| compound | method | minimum adsorbate–surface Rh–Al distance [Å] | minimum Rh-Rh bond length between adsorbate and surface [Å] | minimum adsorbate–surface C–Rh distance [Å] | longest Rh-C bond length in the adsorbate [Å] | longest carbon-carbon bond length in the adsorbate [Å] | r(C–O) within the adsorbate [Å] |
|---|---|---|---|---|---|---|---|
| Rh(CH$_3$C(CH$_2$)CH$_3$)(CO)$_2$ adsorbed on the Al/Rh-terminated RhAl(110) surface | rev-vdW-DF2 | 2.42 | 2.81 | 2.05 | 2.50 | 1.50 | 1.18 |